Computed values

With r²SCAN, we obtain for Zr substituting for Al at the Σ5 (310)[001] symmetric tilt grain boundary in NiAl with the CsCl structure (one solute atom per 0.78 nm²) (remark: not checked against measurements) a segregation energy at the most stable site, relative to a substitutional site in bulk NiAl (negative = favorable segregation) of -0.99 eV.
With r²SCAN, we obtain for NiAl(110)/SiO2(0001) coincidence interface (α-quartz, O-terminated), Ti on Ni site (substituting on the most open Ni site, one solute atom per 1.74 nm², matched at 15:8 surface cells, rotated by 30°, SiO2 strained by 2.9% and 0.8%) (remark: not checked against measurements; an idealized interface, with no sites tried inside the SiO2; the partner has distorted) a segregation energy from substitutional solution in the NiAl bulk (negative when the solute is bound) of -0.99 eV.